Task: estimate the HSE06 hybrid DFT result for Au$_{5}$ScS$_{4}$ [No. 2] (at the lattice parameters of Au$_{5}$AsS$_{4}$).
Answer: calculated minimum direct band gap 1.010 eV

Task: estimate the HSE06+D3(BJ) result for Hf2Zr2Se7Te [Cm] (+1% uniaxial strain along [001]).
Answer: calculated minimum direct band gap 0.384 eV

Task: estimate the HSE06 hybrid DFT result for Cs$_{2}$GeBr$_{3}$Cl$_{2}$I [No. 8].
Answer: calculated minimum direct band gap 1.503 eV and direction-averaged hole mass m$_{h}$ (harmonic mean) 0.855 m0

Task: estimate the HSE06 hybrid DFT result for Ga2AlB2As5 [Cm] (-1% biaxial strain in the (010) plane).
Answer: calculated minimum direct band gap 1.224 eV

Q: What does GGA-PBEsol give for BeCd$_{3}$Zn$_{6}$S$_{10}$ [No. 6]?
A: The calculated minimum direct band gap is 1.554 eV.

Task: estimate the GGA-PBEsol result for ZnAc$_{2}$O$_{4}$ [No. 139].
Answer: calculated minimum direct band gap 2.884 eV

Task: estimate the SCAN result for PdSiS [No. 29].
Answer: calculated minimum direct band gap 1.067 eV

Q: What does DD-r2SCANH give for Li$_{2}$RaGeSe$_{4}$ [No. 121] (-1.6% axial strain in the [100] direction)?
A: The calculated minimum direct band gap is 2.940 eV.